First-principles data

Q: What does r2SCAN+rVV10 give for lone bismuth atom on a free-standing one-layer 1H-MoS2 membrane with one missing S atom in the top face (adatom arriving from the upper side, at its relaxed position)?
A: The q_Bader(Bi) is 0.35 e, the μ_Bi (Hirshfeld) is 0.22 μ_B, the spin moment of the whole cell (N↑ − N↓) is 1 μ_B and the minimum Bi–Mo separation is 2.87 Å.

Q: What does r2SCAN+rVV10 give for one Bi atom on unsupported monolayer h-BN with a four-atom pore (one B and its three neighbours missing) (at its adsorption site)?
A: The q_Bader(Bi) is 0.09 e, the μ_Bi (Hirshfeld) is 0.77 μ_B, the spin moment of the whole cell (N↑ − N↓) is 1 μ_B and the minimum Bi–B separation is 2.33 Å.